Calculated properties

Calculations on the alpha-Na<sub>2</sub>UO<sub>4</sub> (100) surface (film thickness 8.5 Å) with PBEsol yield an electron affinity χ of 4.06 eV. With r2SCAN+D3(BJ), we obtain for an ultrathin sheet of CdSn<sub>5</sub>O<sub>6</sub> (Pm, monoclinic) (2 monolayers) (remark: doubtful) an electron affinity χ of 3.36 eV. With r2SCAN, we obtain for the CoSb<sub>2</sub>O<sub>6</sub> (10-11) surface (P-31m, trigonal) (film thickness 9.4 Å) (remark: not the ground state) an electron affinity χ of 5.64 eV. With r2SCAN+SOC, we obtain for the Pt<sub>6</sub>Ge<sub>3</sub>Si (010) surface (Amm2, orthorhombic) (film thickness 3.5 Å) an electron affinity χ of 4.90 eV. Calculations on the NaPSe<sub>3</sub> (010) surface (C2/m, monoclinic) (film thickness 7.7 Å) with HSEsol yield an electron affinity χ of 3.08 eV. With r2SCAN, we obtain for the PtGeTe (010) surface (Pca2<sub>1</sub>, orthorhombic) (film thickness 12.6 Å) an electron affinity χ of 5.03 eV. Calculations on a sheet of ThOI2 (R3m) (4 layers) with rVV10 (remark: doubtful) yield an electron affinity χ of 4.38 eV. Calculations on the MnSn<sub>4</sub>Te<sub>5</sub> (110) surface (I4, tetragonal) (film thickness 20.7 Å) with HSE06 (remark: not the ground state) yield an electron affinity χ of 3.80 eV.